DFT results

Q: What does transition-state theory on rev-vdW-DF2//r2SCAN+rVV10 give for acetone adsorbed on amorphous HfO2 with 6.7 OH per nm² (1.19 nm² cell) (remark: not checked against measurements; one patch of a glass that a learned potential made)?
A: The Arrhenius activation energy Ea,des for desorption of the intact molecule, T = 250 °C is 0.78 eV, the log10 of the first-order rate constant for molecular desorption in s⁻¹ at 150 °C is 7.9, the log10 of the first-order rate constant for molecular desorption in s⁻¹ at 250 °C is 9.7, the log10 of the first-order rate constant for molecular desorption in s⁻¹ at 350 °C is 10.9 and the log10 of the first-order rate constant for molecular desorption in s⁻¹ at 450 °C is 11.7.

Task: estimate the transition-state theory on rev-vdW-DF2//r2SCAN+rVV10 result for MoCl5 adsorbed on a full inhibitor layer of (dimethylamino)dimethyl(3,3,3-trifluoropropyl)silane (bound by SiMe2(C2H4CF3)(NMe2) + H* → SiC5H10F3* + C2H7N; 2.1 per nm²), less one molecule per cell, on amorphous SiO2 with 4.1×10¹⁴ OH/cm² (surface cell area 1.45 nm²) (remark: not checked against measurements; one patch of a glass that a learned potential made; the slab has a lower form; with estimated vibrations).
Answer: Arrhenius activation energy Ea,des for desorption of the intact molecule, T = 400 °C 0.71 eV, log10 of the first-order rate constant for molecular desorption in s⁻¹ at 250 °C 11.0 and log10 of the first-order rate constant for molecular desorption in s⁻¹ at 400 °C 12.5